Calculated properties

Within r2SCAN meta-GGA, LaThBiN (P4/nmm) is found to have a density of 9.25 g/cm³, an energy above competing phases of 91 meV/atom, a cohesive energy of 5.66 eV/atom and a states at Fermi level of 0.51 per eV per atom.
When Th2S3 (Pnma) is measured, the density is 7.87 g/cm³ (Sb2S3 type, theoretical density from lattice parameters, X-ray diffraction). Within DFT (PBE), Th2S3 (Pnma) is found to have a density of 7.98 g/cm³, an energy above competing phases of 1 meV/atom, a cohesive energy of 6.32 eV/atom and a states at Fermi level of 0.65 per eV per atom.
Within r2SCAN+U, FeNiO6Sr2 (No. 225) is found to have a density of 5.72 g/cm³, an energy above competing phases of 61 meV/atom and a states at Fermi level of 0.35 per eV per atom.
CoSi3Th2 (No. 44) was studied in r2SCAN+rVV10, where its density equals 8.59 g/cm³, its energy above competing phases equals 41 meV/atom, its cohesive energy equals 6.14 eV/atom and its states at Fermi level equals 0.58 per eV per atom.
Mg2PoTe (No. 122) was studied in r2SCAN+rVV10, where its density equals 4.59 g/cm³, its energy above competing phases equals 2 meV/atom and its cohesive energy equals 3.02 eV/atom.
Within r2SCAN+D4, AlOI (Pca21) is found to have a density of 4.12 g/cm³.
BH3Na (No. 12) was studied in r2SCAN meta-GGA, where its density equals 1.28 g/cm³, its energy above competing phases equals 2 meV/atom and its cohesive energy equals 3.22 eV/atom.
Within r2SCAN meta-GGA, Cu4Ge4Tm3 (No. 71) is found to have a density of 9.40 g/cm³, an energy above competing phases of -36 meV/atom and a states at Fermi level of 0.19 per eV per atom.
Experiment gives BN (P63/mmc) a density of 2.27 g/cm³ (hexagonal, ceramic, sintered) and a cohesive energy of 6.6 eV per atom (hexagonal). h-BN (P63/mmc) was studied in r2SCAN+rVV10, where its density equals 2.34 g/cm³, its energy above competing phases equals -1248 meV/atom and its cohesive energy equals 6.94 eV/atom.
Within r2SCAN meta-GGA, LiCaH3 (R-3c) is found to have a density of 1.71 g/cm³, an energy above competing phases of 24 meV/atom and a cohesive energy of 2.70 eV/atom.
Within r2SCAN+rVV10, Tl2PdCl3F (Amm2) is found to have a density of 5.84 g/cm³, an energy above competing phases of 20 meV/atom and a cohesive energy of 3.19 eV/atom.
BiIr2KO6 (No. 148) was studied in r2SCAN meta-GGA, where its density equals 7.03 g/cm³, its energy above competing phases equals 71 meV/atom and its cohesive energy equals 4.54 eV/atom.
Within r2SCAN+rVV10, BrCuSe2 (No. 14) is found to have a density of 5.00 g/cm³, an energy above competing phases of -23 meV/atom and a cohesive energy of 2.99 eV/atom.
BaCaHSb (No. 129) was studied in r2SCAN+rVV10, where its density equals 4.58 g/cm³, its energy above competing phases equals 4 meV/atom and its cohesive energy equals 3.47 eV/atom.
Experimentally, AlH3 (R-3c) has a density of 1.48 g/cm³ and a cohesive energy of 2.67 eV per atom. Within r2SCAN meta-GGA, β-AlH3 is found to have a density of 1.09 g/cm³, an energy above competing phases of 10 meV/atom and a cohesive energy of 2.71 eV/atom.
LiO4Rb4Si (No. 82) was studied in DFT (PBE), where its density equals 1.91 g/cm³, its energy above competing phases equals 62 meV/atom, its cohesive energy equals 3.97 eV/atom and its states at Fermi level equals 0.14 per eV per atom.
Within r2SCAN+rVV10, F8PdSn (No. 12) is found to have a density of 5.04 g/cm³, an energy above competing phases of 57 meV/atom and a cohesive energy of 3.47 eV/atom.
Pd2ScY (No. 225) was studied in r2SCAN+rVV10, where its density equals 7.40 g/cm³, its cohesive energy equals 5.22 eV/atom and its states at Fermi level equals 0.586 per eV per atom.
Ca2IO4P (No. 57) was studied in r2SCAN meta-GGA, where its density equals 4.05 g/cm³, its energy above competing phases equals 36 meV/atom and its cohesive energy equals 5.38 eV/atom.
AlCs2InO4 (No. 82) was studied in r2SCAN meta-GGA, where its density equals 5.16 g/cm³, its energy above competing phases equals 26 meV/atom and its cohesive energy equals 4.54 eV/atom.
In experiments on AlO3Sc (Pnma), the density is 4.28 g/cm³ (perovskite). AlO3Sc perovskite was studied in DFT (PBEsol), where its density equals 4.30 g/cm³.
Within r2SCAN meta-GGA, Cu4InMg (No. 216) is found to have a density of 7.66 g/cm³, an energy above competing phases of -26 meV/atom, a cohesive energy of 3.41 eV/atom and a states at Fermi level of 0.42 per eV per atom.
ThCr2Si2-type As2BaPd2 was studied in r2SCAN meta-GGA, where its density equals 7.81 g/cm³, its energy above competing phases equals 26 meV/atom, its cohesive energy equals 4.02 eV/atom and its states at Fermi level equals 0.43 per eV per atom.
IrZr2 (No. 139) was studied in DFT (PBE), where its density equals 10.66 g/cm³, its energy above competing phases equals 68 meV/atom, its cohesive energy equals 7.19 eV/atom and its states at Fermi level equals 0.77 per eV per atom.
O4Ra2Th (No. 55) was studied in r2SCAN meta-GGA, where its density equals 8.65 g/cm³, its energy above competing phases equals 2 meV/atom and its cohesive energy equals 6.16 eV/atom.
Within r2SCAN meta-GGA, KLi2Sb (No. 194) is found to have a density of 2.54 g/cm³, an energy above competing phases of 21 meV/atom and a cohesive energy of 2.32 eV/atom.
Experiment gives WP2 (Cmc21) a density of 9.17 g/cm³ (MoP2 type). WP2 (Cmc21) was studied in r2SCAN meta-GGA, where its density equals 9.20 g/cm³, its cohesive energy equals 5.32 eV/atom and its states at Fermi level equals 0.18 per eV per atom.
Within r2SCAN meta-GGA, BaMg2 (P63/mmc) is found to have a density of 3.03 g/cm³, an energy above competing phases of -25 meV/atom, a cohesive energy of 1.92 eV/atom and a states at Fermi level of 0.82 per eV per atom.
Within r2SCAN+rVV10, Y2O2BrCl (P4mm) is found to have a density of 4.89 g/cm³, an energy above competing phases of 11 meV/atom and a cohesive energy of 6.24 eV/atom.
C14 Laves phase Re2Y was studied in r2SCAN meta-GGA, where its density equals 13.75 g/cm³, its cohesive energy equals 6.63 eV/atom and its states at Fermi level equals 0.71 per eV per atom.
Mo6YZr2 (No. 164) was studied in DFT (PBE), where its density equals 8.30 g/cm³, its energy above competing phases equals 43 meV/atom, its cohesive energy equals 6.10 eV/atom and its states at Fermi level equals 0.72 per eV per atom.
Within DFT (PBE), AuN3Zr5 (No. 123) is found to have a density of 8.45 g/cm³, an energy above competing phases of 7 meV/atom, a cohesive energy of 6.84 eV/atom and a states at Fermi level of 0.44 per eV per atom.